Calculated properties

Within r2SCAN, a Ga atom (bonded to 5 O; 3.66 Å from the defect) at an O vacancy (charge +2; the missing O was bonded to 3 In; nearest metals In at 2.3 Å, In at 2.4 Å, In at 2.7 Å, Ga at 3.0 Å and Zn at 3.1 Å) in amorphous In-Ga-Zn-O (In:Ga:Zn = 4:2:3) (remark: not checked against measurements; a learned potential made the glass; includes a lasting rearrangement of the glass; without the cell's charged background, about 0.2 eV higher per unit of positive charge; with the core hole its sign may differ) is found to have a Ga 1s BE shift (initial state only) vs. mean Ga BE of the defect-free film of 0.13 eV and a ΔE_B(Ga 1s, initial state) with respect to the same site in the defect-free cell of 0.12 eV.

Within r2SCAN+rVV10, an antiparallel bilayer of SnS2 on GaS with its upper layer shifted 1/6 of the cell's long diagonal from AbbA AcB stacking (sites lettered from the bottom, anions in capitals, strained to a common lattice, AbbA BaC is at 1/3) (remark: not checked against measurements) is found to have a stacking energy relative to AbbA BaC of 42.53 meV per unit cell, an interlayer separation measured between the facing planes of atoms of 3.514 Å and an electrostatic potential difference (vacuum above minus vacuum below) of -16.1 mV.

Within r2SCAN on r2SCAN+rVV10 geometries, Hf dopant on the Al sublattice at the (21-30)-plane 180° domain wall in wurtzite AlN (an IDB* with a kink every 2½ cells, whose step moves those kinks, at +4% biaxial strain across the polar axis, charge +1, one defect per 83 Å² of wall) (remark: not checked against measurements; uncorrected for its images' field, which can attract the wall) is found to have an energy of attraction between the defect and the domain wall (negative if they repel) of 0.126 eV and an abs(E_domain 1 − E_domain 2) of the defect of 0.000 eV.

A C atom (in C6H18HfN3; bonded to 3 H and N; one of 6 alike) of the adsorbed product of the step O-H* + Hf(NMe2)4 → O-Hf(NMe2)3* + HNMe2 on Si0.5Ge0.5(100) with Si–OH and Ge–H on every dimer, alternating sides along the dimer row (coverage 0.82 per nm²) was studied in PBEsol ΔSCF on r2SCAN+rVV10 geometries (remark: not checked against measurements; one random arrangement of the alloy; the product may have lower forms), where its ΔE_B(C 1s) vs. C bonded to 3 H and 1 N in Hf(NMe2)4(g) equals -0.67 eV.